Simulation summary

r2SCAN with semicore states gives an O atom (bonded to 1 In, 1 Ga and 2 Zn at 1.93 to 2.20 Å) in amorphous InGaZnO4 quenched at 270 K/ps (defect-free, quenched sample 7) (remark: such values missed their lab check; a learned potential made the glass) a C_Q(¹⁷O) of 4.31 MHz.